Computed values

Within DFT (PBEsol), C14 ReBe2(10-10) surface (slab thickness = 11.3 Å) is found to have a near-Fermi-level density of states (DOS, window half-width ≈ 0.2 eV) of 0.466 states/eV per atom. Zn_Hf^× in Zn6CuHf2 (P-3m1) (simulation box of 27 atoms) was studied in HSE06 hybrid DFT, where its near-Fermi-level density of states (DOS, window half-width ≈ 0.4 eV) equals 0.425 states/eV per atom. Within r2SCAN meta-GGA, Sn_P in NbBaP2O8 (P-3m1) (1 out of 6) is found to have a near-Fermi-level density of states (DOS, window half-width ≈ 0.4 eV) of 0.005 states/eV per atom. Within r2SCAN meta-GGA, In2PAs (Pmn21) is found to have an E_f of -0.38 eV per atom. NaCsTe(100) surface (P4/nmm) (slab thickness = 5.2 Å) was studied in DFT (PBEsol), where its computed direct band gap equals 1.736 eV. Within r²SCAN+rVV10, WSTe (Cm) is found to have a cell parameter a of 27.91 Å, a lattice parameter b of 3.345 Å, a cell length c of 5.770 Å and a conventional-cell β of 101.3 degrees. Within r2SCAN meta-GGA, Ge substituting for Al (site 2 of 3) in ScIn2Al3N6 (Cm) (1 in 9) is found to have a computed largest spacing between adjacent energy levels near the Fermi level of 1.903 eV and a computed energy of the lowest unoccupied state relative to the highest occupied state of 0.000 eV. Al2In3Sb5 (R3m) was studied in HSE06 hybrid DFT, where its computed direct band gap equals 0.910 eV.